Calculated properties

Crystal, Symmetry, System, Method, Remark, Result
rhombohedral Bi3SbTe6, R-3m, "carbon interstitial defect (C_i), atomically ordered alloy", DD-RSH-CAM, "a lower state may be missing; spin-orbit coupling matters here, and is left out; this method missed its lab check", transition level above valence band (+1/-2) 0.13 eV; transition level below conduction band (+1/-2) 0.44 eV
(2×1) Si(001) with Cl termination everywhere else, -, "band of the symmetric Si-Cl stretch of Cl bonded to Si (mixed with the Si-Si stretch of SiH bonded to two Cl and Si; one mode per cell) at the reacting site after the step SiHCl3(g) → SiHCl2* + Cl* (at the two atoms of one dimer (bare Si and bare Si)), simulation cell of 2.4 nm²", r2SCAN+rVV10, not checked against measurements; the product may have lower forms, "infrared intensity (per cell, field normal to the surface) 32 km/mol"